Computed values

## amorphous InGaZnO4 of low density (5.24 g/cm³), O atom (bonded to 1 Ga and 2 Zn at 1.87 to 1.91 Å), defect-free, quenched sample 4
HSE06 on r2SCAN geometries results
remark: such values missed their lab check; a learned potential made the glass
quadrupole coupling C_Q of ¹⁷O: 5.14 MHz